Calculated properties

TiW in Cmmm, +1.5% strain applied along the [010] axis
functional: EAM (force field)
ΔE vs. the undeformed cell: 2.874 meV per atom
uniaxial stress (tension positive): 3.623 GPa